SrMnF$_{5}$ (No. 15) by HSE06 -> calculated least direct gap 4.13 eV